First-principles data

reactant complex of the gas-phase protolysis Ru(acac)3 + HCl → Ru(acac)2Cl + Hacac, doublet; Hacac: acetylacetone (enol), acac: acetylacetonate / PW6B95-D3(BJ)//ωB97X-D3(BJ) (remark: not checked against measurements) / H_rel (298 K, separated reactants as zero): -32.4 kJ mol⁻¹
initial complex of In(CH3)F2 with Al(CH3)3 on the gas-phase ligand-exchange pathway to In(CH3)2F + Al(CH3)2F, singlet state / PBE0-D3(BJ)//ωB97X-D3(BJ) (remark: not checked against measurements) / H_rel (298 K, separated reactants as zero): -32.2 kJ mol⁻¹
gas-phase adduct of WBr5 with HCOOH preceding protonolysis to W(HCOO)Br4 and HBr, 2S+1 = 2 / r2SCAN-D4//ωB97X-D3(BJ) (remark: not checked against measurements; strong spin-orbit coupling is left out) / H_rel (298 K, separated reactants as zero): -75.5 kJ mol⁻¹
the reactant complex of the gas-phase ligand exchange Ir(CH2CHCH2)(CO)3 + Zn(C2H5)2 → Ir(C2H5)(CO)3 + Zn(CH2CHCH2)(C2H5), singlet / PW6B95-D3(BJ)//ωB97X-D3(BJ) (remark: not checked against measurements) / H_rel (298 K, separated reactants as zero): -19.2 kJ mol⁻¹
product complex of the gas-phase ligand exchange Cu(acac)2 + SiH2I2 → Cu(acac)I + SiH2IOC(CH3)(CHC(CH3)(O)), doublet; acac: acetylacetonate / PBE0-D3(BJ)//ωB97X-D3(BJ) (remark: not checked against measurements) / H_rel (298 K, separated reactants as zero): -75.4 kJ mol⁻¹